Within GGA-PBE, Ga substituting for Si in Si4C3Ge (space group P-43m) (1 in 32) is found to have a DOS near E$_F$ (about ±0.4 eV) of 0.158 states/eV per atom.